First-principles data

With DD-RSH-CAM, we obtain for a Se_O center in rhombohedral LN [R3c, rhombohedral] (remark: this charge state isn't settled) a distance from the Se atom to its nearest neighbour, Li (charge -1) of 2.27 Å and a displacement of the Se atom from the lattice site (charge -1) of 0.50 Å.
With r2SCAN, we obtain for Al on Ga's site next to Fe on Ga's site in wurtzite GaN [P63mc] (net spin 5 μB at charge 0 and 4 μB at charge -1) (remark: one charge would lose its carrier to a band; this method missed its lab check) a transition level above valence band (0/-1) of 2.46 eV and a transition level below conduction band (0/-1) of -0.09 eV.